Relaxed structures from a DFT study of Sc on Ga's site at the threading screw (c-type) dislocation in GaN (P63mc)

They can include metastable forms and reference structures, such as a clean host or a free molecule. Learned potentials proposed many of the starting structures, and made any amorphous part.

The defect in the dipole's cell (Ga335N336Sc, charge +2, net moment 2 μB), relaxed in r2SCAN:
672
Lattice="17.5781 -19.2567 2.5678 20.6375 19.2567 -2.5087 0 0 10.3674" pbc="T T T"
N 15.379 13.303 -1.394
N 16.967 10.536 -1.342
N 23.314 10.563 -1.305
N 24.895 13.331 -1.291
N 20.139 10.553 -1.246
N 18.543 13.317 -1.19
N 21.72 13.326 -1.161
N 23.29 16.095 -0.986
Ga 13.753 8.7 -0.919
Ga 26.521 8.733 -0.886
N 20.111 16.087 -0.945
Ga 15.348 11.451 -0.803
Ga 15.351 5.953 -0.662
Ga 24.923 5.989 -0.677
Ga 16.945 8.703 -0.687
Ga 23.33 8.728 -0.669
Ga 24.924 11.477 -0.732
Ga 20.137 8.717 -0.601
Ga 18.537 11.46 -0.621
Ga 21.731 11.47 -0.598
Ga 16.932 14.211 -0.573
Ga 18.546 5.964 -0.514
Ga 21.735 5.978 -0.516
Ga 20.126 14.213 -0.459
Ga 23.318 14.221 -0.507
Ga 16.96 3.215 -0.334
Ga 20.148 3.225 -0.284
Ga 23.327 3.244 -0.348
N 4.251 3.237 -0.238
Ga 18.516 16.959 -0.236
Ga 21.7 16.964 -0.219
Ga 12.205 0.481 0.005
Ga 15.388 0.47 -0.019
Ga 18.572 0.471 -0.005
Ga 21.745 0.483 0.005
Ga 24.894 0.518 -0.025
N 32.849 3.236 0.02
N 7.494 3.225 0.079
N 9.275 0.375 0.247
Ga 2.631 2.287 0.243
Ga 23.384 -2.266 0.377
Ga 5.821 2.286 0.373
Ga 34.475 2.273 0.399
N 28.263 -3.159 0.485
Ga 13.828 -2.282 0.466
N 9.051 5.947 0.51
N 31.233 5.971 0.489
Ga 26.572 -2.249 0.62
Sc 31.267 2.061 0.685
N 29.602 3.224 0.686
N 10.62 8.702 0.696
N 29.657 8.735 0.738
Ga 24.979 -5.02 0.78
N 8.95 -3.145 0.776
N 10.73 3.21 0.828
N 7.429 -5.922 0.919
Ga 12.246 -5.03 0.897
Ga 10.642 -2.27 0.919
Ga 9.043 2.39 0.89
Ga 7.391 5.036 0.884
Ga 32.88 5.024 0.861
N 28.065 5.974 0.939
N 12.221 5.943 0.973
N 13.793 8.696 1.036
Ga 10.651 -7.771 1.138
Ga 26.567 -7.785 1.079
N 31.381 -3.161 1.146
N 26.485 8.736 1.068
N 15.391 11.442 1.15
Ga 28.154 -5.004 1.185
Ga 8.985 7.781 1.153
N 24.899 11.499 1.223
N 5.814 -3.161 1.322
N 26.504 3.17 1.344
Ga 29.713 5.038 1.333
N 15.374 5.921 1.294
N 24.907 5.954 1.278
N 16.966 8.688 1.266
N 23.316 8.721 1.285
N 18.554 11.465 1.332
Ga 29.74 -7.793 1.443
Ga 9.063 -4.992 1.359
N 13.799 3.139 1.433
Ga 10.582 5.035 1.399
N 18.555 5.933 1.44
N 21.734 5.946 1.438
N 20.14 8.706 1.352
N 21.726 11.481 1.355
N 16.975 14.226 1.379
N 23.308 14.254 1.447
Ga 7.477 -7.77 1.497
N 34.511 -3.158 1.521
Ga 12.165 7.789 1.536
Ga 28.114 7.813 1.55
N 20.137 14.238 1.494
Ga 29.759 -2.2 1.553
N 16.974 3.166 1.623
N 23.338 3.181 1.608
Ga 13.758 10.534 1.643
Ga 31.329 -5.039 1.683
N 7.17 -0.372 1.688
N 28.319 0.374 1.672
N 20.157 3.178 1.671
Ga 26.521 10.569 1.716
N 18.546 16.997 1.717
N 21.711 17.003 1.735
Ga 5.873 -5.033 1.786
N 4.164 -0.391 1.818
Ga 26.533 5.063 1.819
Ga 15.35 7.784 1.835
Ga 24.931 7.813 1.847
Ga 15.37 13.253 1.837
Ga 7.394 -2.263 1.898
N 1.018 -0.408 1.861
N 36.057 -0.406 1.928
N 32.839 -0.322 1.876
N 15.408 0.397 1.937
N 24.988 0.41 1.937
Ga 28.142 2.324 1.867
Ga 13.756 5.033 1.866
Ga 16.952 10.526 1.888
Ga 23.333 10.56 1.925
Ga 24.925 13.318 1.937
N 29.616 -0.236 2.011
N 12.241 0.302 1.961
N 18.588 0.419 1.951
N 21.779 0.424 1.962
Ga 18.547 7.791 1.992
Ga 21.74 7.805 1.997
Ga 20.141 10.546 1.984
Ga 18.544 13.285 2.038
Ga 12.227 2.238 2.051
Ga 16.954 5.043 2.091
Ga 23.339 5.06 2.08
Ga 21.732 13.301 2.068
Ga 4.242 -2.282 2.196
Ga 32.901 -2.276 2.154
N 2.619 2.35 2.198
Ga 20.148 5.051 2.156
Ga 23.317 16.055 2.241
N 15.41 -16.032 2.317
N 18.614 -16.025 2.259
N 17.015 -2.335 2.267
N 20.209 -2.326 2.252
N 23.414 -2.324 2.334
Ga 8.793 0.35 2.329
Ga 15.385 2.291 2.309
Ga 24.941 2.314 2.277
N 5.806 2.373 2.322
Ga 20.127 16.04 2.283
N 13.833 -2.357 2.417
Ga 18.567 2.301 2.389
Ga 21.753 2.309 2.388
N 34.43 2.353 2.366
N 17.003 -13.289 2.508
N 20.213 -13.286 2.516
N 18.613 -5.07 2.477
N 21.812 -5.064 2.527
N 18.609 -10.549 2.606
N 17.011 -7.81 2.625
N 20.213 -7.807 2.612
N 15.417 -5.077 2.574
N 26.646 -2.344 2.594
Ga 2.595 0.461 2.599
Ga 5.709 0.471 2.603
N 13.796 -13.28 2.664
N 23.426 -13.293 2.698
N 15.405 -10.547 2.684
N 21.816 -10.548 2.684
N 25.009 -5.053 2.734
Ga 13.85 -0.46 2.738
Ga 17.006 -0.453 2.689
Ga 20.182 -0.446 2.693
Ga 23.367 -0.436 2.72
Ga 34.484 0.454 2.697
Ga 37.652 0.454 2.675
Ga 17.022 -16.976 2.813
N 13.812 -7.811 2.79
N 23.414 -7.802 2.752
N 12.229 -5.084 2.849
Ga 26.558 -0.441 2.752
N 31.182 2.442 2.776
N 7.426 5.049 2.838
N 32.846 5.089 2.822
N 25.016 -10.554 2.918
N 12.201 -10.533 2.912
N 10.68 -2.394 2.883
Ga 31.4 0.562 2.859
N 8.968 2.249 2.862
N 26.601 -7.802 3.034
Ga 18.616 -3.201 2.968
Ga 21.799 -3.192 3.007
Ga 4.198 3.212 2.988
Ga 15.419 -14.223 3.133
Ga 18.607 -14.22 3.066
N 10.609 -7.767 3.095
N 28.2 -5.068 3.142
Ga 15.446 -3.21 3.054
Ga 10.753 -0.518 3.074
N 9.031 7.764 3.111
Ga 21.791 -14.219 3.155
Ga 17.017 -11.469 3.239
Ga 20.201 -11.465 3.242
Ga 17.028 -5.96 3.196
Ga 20.207 -5.953 3.176
Ga 24.992 -3.175 3.183
Ga 15.432 -8.716 3.338
Ga 18.613 -8.712 3.253
Ga 21.796 -8.708 3.321
Ga 23.387 -5.946 3.306
N 9.011 -4.985 3.32
Ga 12.305 -3.238 3.345
Ga 7.371 3.176 3.292
Ga 32.866 3.226 3.266
N 29.63 5.035 3.294
Ga 13.831 -11.462 3.391
Ga 23.383 -11.468 3.405
N 29.786 -7.8 3.4
Ga 13.854 -5.972 3.374
N 10.627 4.972 3.36
Ga 24.972 -8.714 3.536
N 7.433 -7.75 3.455
N 29.918 -2.48 3.483
N 12.205 7.753 3.494
N 28.068 7.8 3.506
Ga 12.24 -8.701 3.568
Ga 26.553 -5.958 3.601
N 31.414 -5.083 3.632
N 13.791 10.528 3.599
Ga 10.653 -11.46 3.686
Ga 10.655 -5.934 3.721
N 5.844 -4.977 3.744
Ga 28.182 -3.248 3.703
Ga 8.978 5.928 3.735
Ga 31.288 5.957 3.711
N 26.487 10.567 3.671
N 27.973 2.254 3.813
N 13.798 4.989 3.823
N 26.465 5.04 3.774
N 15.379 7.764 3.791
N 24.898 7.802 3.801
N 16.967 10.535 3.841
N 15.377 13.301 3.789
Ga 9.063 -8.691 3.901
Ga 28.15 -8.715 3.867
N 7.429 -2.167 3.857
Ga 29.657 3.217 3.924
N 18.555 7.779 3.945
N 21.728 7.794 3.95
Ga 10.572 8.698 3.923
N 20.14 10.552 3.937
N 23.314 10.563 3.879
N 24.895 13.331 3.893
Ga 29.749 -5.974 4.031
Ga 9.073 -3.168 3.98
N 12.243 2.185 3.998
Ga 10.58 3.155 4.022
N 16.969 5.012 4.045
N 23.308 5.038 4.033
Ga 29.702 8.725 3.966
N 18.547 13.311 3.992
N 21.721 13.324 4.023
Ga 7.476 -5.931 4.146
N 32.985 -2.261 4.099
Ga 29.708 -0.716 4.137
N 20.142 5.027 4.109
N 4.253 -2.233 4.152
N 24.876 2.281 4.228
Ga 12.16 5.938 4.2
Ga 28.106 5.979 4.164
N 20.113 16.084 4.239
N 23.29 16.094 4.198
N 15.385 2.248 4.263
N 18.56 2.265 4.342
N 21.729 2.275 4.341
Ga 13.753 8.698 4.264
Ga 26.52 8.732 4.297
Ga 31.392 -3.307 4.394
Ga 15.347 11.449 4.38
Ga 5.889 -3.181 4.546
N 5.853 0.53 4.538
Ga 15.35 5.953 4.521
Ga 24.921 5.989 4.506
Ga 16.944 8.703 4.496
Ga 23.329 8.728 4.515
Ga 24.924 11.477 4.451
N 16.974 -0.489 4.644
N 20.156 -0.482 4.647
N 2.644 0.5 4.552
N 37.671 0.492 4.629
Ga 26.502 3.257 4.569
Ga 20.137 8.717 4.582
Ga 18.538 11.456 4.562
Ga 21.731 11.469 4.585
Ga 16.936 14.2 4.608
Ga 34.527 -3.235 4.741
N 13.769 -0.503 4.695
N 23.311 -0.48 4.672
N 26.392 -0.479 4.705
N 34.492 0.485 4.652
Ga 13.756 3.208 4.656
Ga 18.544 5.964 4.669
Ga 21.733 5.979 4.667
Ga 20.126 14.21 4.724
Ga 23.319 14.22 4.676
N 17.002 -16.916 4.77
N 31.293 0.371 4.761
Ga 16.958 3.216 4.85
Ga 23.322 3.246 4.834
N 18.598 -3.226 4.923
Ga 7.491 -0.42 4.928
Ga 27.992 0.519 4.907
N 4.25 3.237 4.945
Ga 20.144 3.226 4.899
Ga 18.515 16.953 4.946
N 18.604 -14.175 5.02
N 15.39 -3.229 5.01
N 21.803 -3.224 4.963
Ga 21.7 16.963 4.964
N 15.404 -14.178 5.089
N 21.803 -14.17 5.109
N 17.005 -5.965 5.15
N 20.211 -5.965 5.13
N 25.01 -3.222 5.142
Ga 1.054 -0.463 5.09
Ga 4.25 -0.454 5.052
Ga 32.919 -0.524 5.112
N 10.456 -0.38 5.059
N 17.006 -11.442 5.192
N 20.209 -11.44 5.195
N 18.61 -8.703 5.206
Ga 36.088 -0.475 5.154
Ga 12.205 0.482 5.188
Ga 15.386 0.47 5.164
Ga 18.567 0.472 5.179
Ga 21.733 0.484 5.189
Ga 24.866 0.518 5.167
N 32.821 3.219 5.23
N 13.804 -11.437 5.346
N 15.405 -8.702 5.292
N 21.815 -8.707 5.275
N 13.796 -5.961 5.33
N 23.417 -5.966 5.262
N 12.168 -3.207 5.308
N 7.494 3.224 5.262
N 23.412 -11.455 5.359
N 9.277 0.373 5.432
Ga 2.63 2.288 5.426
Ga 15.415 -16.054 5.544
Ga 18.6 -16.049 5.488
N 12.198 -8.698 5.525
N 25.014 -8.722 5.493
Ga 17.008 -2.283 5.496
Ga 20.192 -2.279 5.48
N 10.606 -11.457 5.643
N 26.613 -5.965 5.56
Ga 13.828 -2.282 5.649
Ga 23.374 -2.266 5.559
Ga 5.821 2.286 5.556
Ga 34.47 2.263 5.588
Ga 17.013 -13.3 5.737
Ga 20.193 -13.295 5.745
N 10.589 -5.933 5.68
Ga 18.61 -5.035 5.707
N 28.231 -3.187 5.661
N 9.051 5.946 5.694
N 31.23 5.969 5.67
Ga 18.608 -10.543 5.836
N 28.197 -8.73 5.825
Ga 20.204 -7.788 5.843
Ga 15.427 -5.038 5.804
Ga 21.794 -5.031 5.756
Ga 26.548 -2.251 5.792
Ga 13.836 -13.292 5.888
Ga 23.375 -13.304 5.925
Ga 15.426 -10.543 5.914
Ga 21.792 -10.544 5.914
N 9.019 -8.695 5.857
Ga 17.019 -7.79 5.856
Ga 31.274 2.274 5.893
N 29.593 3.208 5.877
N 10.619 8.7 5.879
N 29.657 8.734 5.922
Ga 13.834 -7.791 6.02
Ga 23.387 -7.789 5.981
N 29.788 -5.958 5.987
Ga 24.972 -5.025 5.963
N 8.95 -3.146 5.96
N 10.73 3.21 6.012
Ga 24.976 -10.556 6.146
Ga 12.24 -10.54 6.139
N 7.429 -5.922 6.103
Ga 12.245 -5.031 6.08
Ga 10.642 -2.271 6.103
Ga 9.043 2.39 6.074
Ga 7.391 5.035 6.068
Ga 32.878 5.036 6.052
N 28.066 5.967 6.12
N 12.221 5.942 6.157
N 13.793 8.694 6.22
Ga 10.65 -7.771 6.322
Ga 26.563 -7.792 6.262
N 31.365 -3.164 6.329
Ga 8.984 7.78 6.337
N 26.486 8.734 6.252
N 15.391 11.436 6.333
Ga 28.139 -5.024 6.365
N 24.9 11.499 6.406
Ga 9.062 -4.992 6.543
N 5.814 -3.161 6.505
N 26.501 3.174 6.528
Ga 29.714 5.04 6.512
N 15.374 5.92 6.478
N 24.906 5.956 6.462
N 16.966 8.686 6.45
N 20.141 8.705 6.536
N 23.316 8.721 6.469
N 18.555 11.461 6.515
N 21.726 11.481 6.539
Ga 29.738 -7.797 6.627
N 13.799 3.139 6.617
Ga 10.582 5.034 6.583
N 18.554 5.932 6.624
N 21.733 5.947 6.622
N 16.979 14.213 6.562
N 23.308 14.254 6.631
Ga 7.476 -7.77 6.681
N 34.517 -3.177 6.698
Ga 29.692 -2.25 6.701
Ga 12.164 7.788 6.72
Ga 28.115 7.81 6.731
N 20.137 14.237 6.678
N 16.973 3.166 6.807
N 23.334 3.184 6.792
Ga 13.757 10.532 6.827
Ga 31.323 -5.046 6.863
N 7.171 -0.371 6.873
N 28.199 0.375 6.889
N 20.155 3.179 6.855
Ga 26.522 10.568 6.899
N 18.541 16.991 6.9
N 21.71 17.002 6.918
Ga 5.873 -5.033 6.97
N 1.022 -0.41 7.045
N 4.165 -0.391 7.002
Ga 28.137 2.315 7.026
Ga 13.756 5.032 7.05
Ga 26.531 5.062 7
Ga 15.35 7.783 7.019
Ga 24.931 7.813 7.031
Ga 15.371 13.246 7.021
Ga 7.394 -2.263 7.082
N 32.891 -0.397 7.067
N 36.064 -0.413 7.113
N 12.239 0.302 7.144
N 15.406 0.397 7.121
N 18.585 0.419 7.135
N 21.769 0.426 7.146
N 24.959 0.419 7.13
Ga 16.953 10.523 7.072
Ga 23.333 10.56 7.109
Ga 24.926 13.317 7.121
Ga 12.226 2.238 7.235
Ga 18.547 7.79 7.176
Ga 21.74 7.805 7.181
Ga 20.142 10.544 7.169
Ga 18.547 13.279 7.223
Ga 32.905 -2.318 7.338
N 29.444 -0.301 7.261
Ga 16.954 5.043 7.275
Ga 20.147 5.052 7.34
Ga 23.338 5.062 7.264
Ga 21.733 13.3 7.252
N 18.612 -16.023 7.443
Ga 4.243 -2.282 7.38
N 20.206 -2.325 7.436
N 2.622 2.349 7.382
Ga 23.317 16.055 7.425
N 15.399 -16.028 7.501
N 17.013 -2.335 7.451
N 23.407 -2.323 7.518
Ga 8.793 0.351 7.515
Ga 15.384 2.291 7.493
Ga 24.937 2.32 7.459
N 34.453 2.335 7.547
N 5.808 2.374 7.506
Ga 20.126 16.04 7.466
N 13.832 -2.357 7.601
Ga 18.566 2.301 7.572
Ga 21.751 2.31 7.571
N 17.002 -13.289 7.692
N 20.213 -13.286 7.699
N 18.612 -5.07 7.661
N 21.81 -5.064 7.711
N 13.793 -13.287 7.846
N 18.609 -10.549 7.79
N 17.01 -7.811 7.809
N 20.212 -7.808 7.796
N 15.416 -5.077 7.758
N 26.632 -2.338 7.772
Ga 2.597 0.461 7.783
Ga 5.709 0.471 7.787
Ga 31.357 0.492 7.838
N 23.426 -13.294 7.882
N 15.404 -10.549 7.868
N 21.816 -10.548 7.868
N 23.412 -7.803 7.936
N 25.006 -5.053 7.919
Ga 13.849 -0.46 7.922
Ga 17.005 -0.453 7.873
Ga 20.178 -0.446 7.877
Ga 23.356 -0.434 7.904
Ga 26.541 -0.429 7.903
Ga 34.487 0.437 7.888
Ga 37.655 0.452 7.858
N 31.249 2.385 7.901
Ga 17.018 -16.973 7.994
N 13.811 -7.812 7.974
N 12.228 -5.084 8.033
N 8.968 2.25 8.045
N 7.427 5.05 8.022
N 32.847 5.083 8.002
N 25.015 -10.556 8.101
N 12.2 -10.535 8.096
N 10.679 -2.393 8.067
N 26.598 -7.808 8.218
Ga 15.445 -3.21 8.238
Ga 18.614 -3.202 8.152
Ga 21.796 -3.193 8.19
Ga 4.199 3.213 8.172
Ga 15.42 -14.224 8.319
Ga 18.607 -14.22 8.25
Ga 21.791 -14.22 8.339
N 10.609 -7.768 8.279
N 28.188 -5.085 8.324
Ga 10.755 -0.517 8.259
N 9.032 7.765 8.294
Ga 17.017 -11.469 8.423
Ga 20.201 -11.465 8.425
Ga 18.613 -8.712 8.437
Ga 17.027 -5.961 8.38
Ga 20.206 -5.953 8.36
Ga 24.987 -3.173 8.364
Ga 32.904 3.21 8.437
Ga 15.431 -8.717 8.522
Ga 21.795 -8.708 8.504
Ga 23.384 -5.946 8.49
N 9.011 -4.985 8.504
Ga 12.305 -3.238 8.529
Ga 7.371 3.177 8.476
N 10.628 4.973 8.544
N 29.637 5.046 8.471
Ga 13.83 -11.464 8.575
Ga 23.382 -11.469 8.589
N 7.434 -7.751 8.638
N 29.784 -7.806 8.583
Ga 13.853 -5.972 8.558
N 29.894 -2.544 8.641
Ga 24.969 -8.717 8.721
N 12.205 7.754 8.677
N 28.069 7.8 8.688
Ga 12.24 -8.702 8.752
Ga 26.544 -5.967 8.788
N 31.412 -5.101 8.811
N 13.792 10.53 8.783
Ga 10.652 -11.459 8.87
Ga 10.655 -5.934 8.905
N 5.844 -4.977 8.928
Ga 28.151 -3.27 8.888
Ga 8.978 5.929 8.919
Ga 31.298 5.958 8.9
N 26.488 10.567 8.855
N 7.428 -2.167 9.041
N 27.994 2.263 8.99
N 13.798 4.989 9.007
N 26.473 5.04 8.957
N 15.379 7.765 8.974
N 24.9 7.802 8.985
Ga 9.063 -8.692 9.085
Ga 28.147 -8.719 9.051
Ga 29.658 3.245 9.091
N 18.556 7.779 9.129
N 21.728 7.794 9.134
Ga 10.573 8.7 9.107
Ga 29.704 8.725 9.15
Ga 29.744 -5.982 9.214
Ga 9.073 -3.168 9.164
Ga 29.709 -0.79 9.248
N 12.244 2.186 9.182
Ga 10.581 3.156 9.207
N 16.97 5.012 9.229
N 23.312 5.037 9.217
Ga 7.476 -5.931 9.33
N 32.987 -2.315 9.281
N 4.253 -2.233 9.335
N 20.144 5.026 9.293
N 15.386 2.248 9.447
N 24.889 2.283 9.412
Ga 12.161 5.939 9.384
Ga 28.108 5.985 9.354
N 18.563 2.265 9.526
N 21.736 2.274 9.525
Ga 31.383 -3.332 9.581
Ga 5.888 -3.18 9.73
N 31.241 0.218 9.748
N 2.641 0.5 9.736
N 5.851 0.53 9.722
N 16.978 -0.489 9.828
N 20.166 -0.482 9.832
N 34.458 0.468 9.843
N 37.66 0.488 9.813
Ga 13.757 3.208 9.84
Ga 26.506 3.266 9.757
Ga 34.532 -3.253 9.93
N 13.77 -0.503 9.879
N 23.334 -0.478 9.858
N 26.459 -0.461 9.875
N 17.009 -16.919 9.951
N 18.601 -3.225 10.107
N 21.81 -3.221 10.147
Ga 7.49 -0.42 10.111
Ga 28.001 0.598 10.087
N 18.605 -14.176 10.204
N 15.392 -3.228 10.194
Ga 32.88 -0.573 10.248
Ga 4.248 -0.454 10.236
N 10.455 -0.38 10.243
N 15.404 -14.182 10.274
N 21.804 -14.17 10.293
N 17.006 -5.965 10.334
N 20.214 -5.963 10.314
N 25.028 -3.21 10.327
Ga 1.048 -0.464 10.273
Ga 36.073 -0.479 10.337
N 17.007 -11.442 10.376
N 20.21 -11.439 10.379
N 18.611 -8.703 10.39
N 23.423 -5.961 10.446
N 23.413 -11.453 10.543
N 13.805 -11.44 10.529
N 15.405 -8.703 10.476
N 21.817 -8.705 10.459
N 13.796 -5.96 10.514
N 12.168 -3.206 10.491
Ga 15.427 -16.059 10.727
Ga 18.603 -16.049 10.671
N 12.199 -8.698 10.708
N 25.017 -8.718 10.677
N 26.623 -5.954 10.747
Ga 17.01 -2.283 10.68
Ga 20.196 -2.279 10.664
N 10.609 -11.458 10.827
Ga 17.013 -13.3 10.921
Ga 20.194 -13.294 10.929
N 10.589 -5.933 10.864
Ga 18.612 -5.035 10.89
Ga 21.797 -5.03 10.941
Ga 18.608 -10.543 11.02
N 9.02 -8.695 11.041
N 28.199 -8.727 11.009
Ga 17.02 -7.79 11.04
Ga 20.205 -7.788 11.027
Ga 15.428 -5.037 10.988
Ga 13.836 -13.295 11.076
Ga 23.376 -13.303 11.109
Ga 15.426 -10.544 11.098
Ga 21.793 -10.543 11.098
Ga 13.835 -7.79 11.204
Ga 23.39 -7.786 11.165
N 29.794 -5.952 11.171
Ga 24.978 -10.553 11.33
Ga 12.242 -10.54 11.323
